| formula | symmetry | theory | remark | cohesive energy [eV/atom] | experiment |
|---|---|---|---|---|---|
| Pb | Fm-3m, cubic | RPBE | - | 2.50 | cohesive energy = 2.03 eV per atom (0 K) |
| Rh | Fm-3m, cubic | RPBE | - | 4.99 | cohesive energy = 556.5 kJ/mol, or 5.768 eV per atom (fcc, atomisation enthalpy at 298 K) |
| Ag | Fm-3m | RPBE | - | 2.02 | cohesive energy = 3 eV per atom (heat of atomization) |
| Cu | Fm-3m, cubic | GGA-PBEsol | - | 4.08 | cohesive energy = 3.51 eV per atom (0 K) |
| Mo | Im-3m, cubic | rev-vdW-DF2 | - | 6.76 | cohesive energy = 157.5 kcal/mol (bcc, heat of sublimation) |
| Re | P63/mmc | r2SCAN+rVV10 | - | 7.96 | Re (hcp, P63/mmc): cohesive energy = 187 kcal/mol, or 8.11 eV per atom (heat of sublimation) |
| W | Im-3m, cubic | RPBE | - | 7.66 | cohesive energy = 8.8 eV per atom (sublimation energy) |
| V | Im-3m, cubic | RPBE | - | 4.83 | cohesive energy = 123 kcal/mol (298 K) |
| Hf | P6_3/mmc, hexagonal | r2SCAN+rVV10 | - | 6.69 | Hf (hexagonal, P63/mmc): cohesive energy = 6.44 eV per atom |
| Pd | Fm-3m, cubic | RPBE | this method wrongly makes the bulk metal magnetic | 3.09 | cohesive energy = 378.2 kJ/mol (fcc, heat of sublimation) |